DFT results

crystal	space group	system	method	remark	result
Be2Sn2P3As	C2	(001)-plane biaxial strain: +1.2%	SevenNet-0+D3(BJ) (machine-learned potential)	-	energy relative to the unstrained cell 1.809 meV/atom; mean in-plane stress, positive in tension 1.217 GPa
Na2PbGeTe4	I-42m	-	HSE	-	calculated band gap 0.86 eV
TaRuP	F-43m	-	r²SCAN+rVV10	-	hole mass (harmonic mean over directions) 0.615 m_e
BaGaAlS4	P4/nbm	-	GGA-PBEsol	-	static permittivity 8.6
gallium	Cmcm	-	GGA-PBEsol	-	density of states within about 0.2 eV of the Fermi level 0.348 states/eV per atom; mean Fermi velocity 14.15 10⁵ m/s
LiCu2VSe4	P-42m	-	r²SCAN	-	energy of formation -0.76 eV/atom
Hf2TiMnAl3	P6mm	-	HSE	doubtful	density of states within about 0.4 eV of the Fermi level 0.342 states/eV per atom; spin polarisation near the Fermi level 40.61 %; largest spin moment on one atom 3.861 μB
HfMnPdRh	F-43m	-	LDA	-	energy of formation -0.38 eV/atom
RuIr2Ag	P3m1	-	MACE-MPA-0 (machine-learned potential)	-	shear modulus (Hill average) 95.99 GPa; Young's modulus (Hill average) 253.7 GPa; elastic constant C11 455.8 GPa; elastic constant C12 192.7 GPa; elastic constant C13 132.5 GPa; elastic constant C33 341.2 GPa
Be5STe4	Imm2	-	PET-OMAD-S (machine-learned potential)	without LO-TO splitting	top optical phonon 546 cm-1
cesium silver bismuth chloride double perovskite	Fm-3m	-	HSE	-	calculated smallest direct gap 3.909 eV
Al4NPAs2	P-42m	(001) biaxial strain, ε∥ = +2%, ε⊥ = 0	MS2	-	calculated band gap 0.34 eV